Simulation summary

crystal, space group, theory, remark, energy of mixing from Ag2HgGeTe4 and Ag2HgGeS4 in the I-4 structure [meV/atom]
HgAg2GeTeS3, "P1, triclinic", PBEsol+D3(BJ), doubtful: it includes the strain energy of another functional's geometry, 9.087